Experiment gives bulk CuBi (NiAs type, P63/mmc) a band gap of 0 eV (a metal, no gap). With PBE+D3(BJ), we obtain for the (10-10) surface of CuBi (space group P63/mmc) (15.0 Å film) a calculated energy band gap of 0.00 eV.

Calculations on the (11-20) surface of hexagonal LaCuGe (space group P63/mmc) (6.4 Å thick film) with DFT-PBEsol yield a calculated energy band gap of 0.00 eV.